Calculated properties

| crystal | space group | functional | remark | highest-frequency Γ mode without LO–TO splitting [cm^-1] |
|---|---|---|---|---|
| intermetallic Ir2RhAg | P3m1 | PET-OMat-S (machine-learned potential) | without LO-TO splitting | 207 |